| Formula | Symmetry | Functional | Remark | E_mix (ref. BiSe and YSe, both Fm-3m) [meV/atom] |
|---|---|---|---|---|
| BiSe2Y | #123 | DFT-LDA | doubtful: it includes the strain energy of another functional's geometry | 120.0 |